{"compound": "Sc2TlB3", "space_group": "P-3m1", "method": "DFT-r2SCAN", "density [g/cm³]": 6.71, "cohesive energy [eV/atom]": 5.45, "states at Fermi level [per eV per atom]": 0.483}
{"compound": "Ti₄AgGa₇Al₄", "space_group": "P4/mmm", "method": "DFT-r2SCAN", "density [g/cm³]": 6.03, "energy above competing phases [meV/atom]": 33, "cohesive energy [eV/atom]": 3.87, "states at Fermi level [per eV per atom]": 0.38}
{"compound": "Dy₅Lu₃Ir₂Ga₂", "space_group": "F-43m", "method": "DFT-r2SCAN", "density [g/cm³]": 10.58, "states at Fermi level [per eV per atom]": 0.43}
{"compound": "Zr₅SiBi₃", "space_group": "P6₃/mcm", "method": "DFT-r2SCAN", "density [g/cm³]": 9.26, "energy above competing phases [meV/atom]": 9, "cohesive energy [eV/atom]": 5.04, "states at Fermi level [per eV per atom]": 0.46}
{"compound": "Ag₄SiO₄", "space_group": "P4₂/n", "method": "DFT-r2SCAN", "density [g/cm³]": 6.65, "energy above competing phases [meV/atom]": -9, "cohesive energy [eV/atom]": 4.16}
{"compound": "MgMn3Mo4O16", "space_group": "P2", "method": "r²SCAN+U", "density [g/cm³]": 5.08, "energy above competing phases [meV/atom]": 1}
{"compound": "Mg₃ScHf₈Ti₄N₁₆", "space_group": "I4/mmm", "method": "DFT-r2SCAN", "density [g/cm³]": 9.37, "energy above competing phases [meV/atom]": 34, "cohesive energy [eV/atom]": 6.70, "states at Fermi level [per eV per atom]": 0.21}
{"compound": "Ce₄C₃N", "space_group": "Pm-3m", "method": "DFT-r2SCAN", "density [g/cm³]": 7.38, "energy above competing phases [meV/atom]": 88, "cohesive energy [eV/atom]": 6.02, "states at Fermi level [per eV per atom]": 0.95}